First-principles data

- CsH2N [P21/m]: G0W0+BSE E$_b$^exc of the direct-exciton ground state 0.848 eV, lowest dipole-allowed exciton energy 4.067 eV, index of refraction at 589 nm (excitons included) 1.726
- Ba$_2$MgCl$_6$ [P-62m]: PBEsol direction-averaged hole mass m$_h$ (harmonic mean) 1.193 m0, Hill-averaged shear modulus G$_H$ 11.89 GPa, Hill Young's modulus E$_H$ 32.63 GPa, elastic tensor component C$_{11}$ 64.49 GPa, elastic tensor component C$_{12}$ 33.02 GPa